Simulation summary

[PBE0] Mo₃WSe₈ (space group P6̄m2, no. 187), niobium atom occupying a molybdenum lattice site (site 1 of 2), 1 in 9: calculated largest energy gap near the Fermi level = 1.009 eV, calculated occupied-unoccupied gap = 0.000 eV
[r2SCAN meta-GGA] W₂GeSi₃ (space group Cmmm, no. 65), vanadium atom occupying a tungsten lattice site (next to 10 Si), 1 in 8: substitutional energy = -0.42 eV
[DFT (PBEsol)] CsCl-type ruthenium monosilicide (space group Pm3̄m, no. 221), germanium atom occupying a silicon lattice site, 1 in 16: substitutional energy = 0.84 eV
[SevenNet-0 (machine-learned potential)] Cd₄SeS₃ (space group P4̄3m, no. 215): average volume per atom = 27.2 A^3/atom
[HSE06@PBE] corundum-type dirhodium trioxide, (0001) slab, 9.2 Å film: E_vac − E_CBM = 4.32 eV
[MACE-MPA-0 (machine-learned potential)] elemental iron (space group Fm3̄m, no. 225), neutral hydrogen in an interstitial position, 27-atom cell, from the pure elements: defect formation energy = 0.16 eV
[SevenNet-0 (machine-learned potential)] beta-cristobalite silicon(IV) oxide (space group I4̄2d, no. 122), nitrogen atom occupying an oxygen lattice site, 1 in 16: substitutional energy = 5.35 eV
[DFT (PBEsol)] BiCsO₃ (space group Pm3̄m, no. 221): Hill-averaged Poisson ratio = 0.200, polycrystalline longitudinal sound velocity = 4.717 km/s, transverse acoustic velocity vT in polycrystalline form = 2.889 km/s, Debye temperature from elastic constants = 374.6 K